Calculated properties

| crystal | system | method | result |
|---|---|---|---|
| Al(CH₃)(OH)Cl···H₂O precursor complex on the gas-phase protolysis pathway to Al(OH)₂Cl + CH₄ | singlet | ωB97X-D3(BJ) | Al-C distance (bond that the reaction breaks) 1.94 Å; Al-C Mayer bond order (bond that the reaction breaks) 1.09; H-O distance (bond that the reaction breaks) 0.97 Å; H-O Mayer bond order (bond that the reaction breaks) 0.93; Al-O distance (bond that the reaction forms) 1.98 Å; Al-O Mayer bond order (bond that the reaction forms) 0.52 |
| an intermediate of the gas-phase ligand exchange Pt(MeCp)(CH3)3 + Al(C2H5)3 → Pt(C2H5)(MeCp)(CH3)2 + Al(C2H5)2(CH3) | singlet, with both the old and the new bonds | ωB97X-D3(BJ) | Al-C distance (bond that the reaction forms) 2.11 Å; Al-C Mayer bond order (bond that the reaction forms) 0.62 |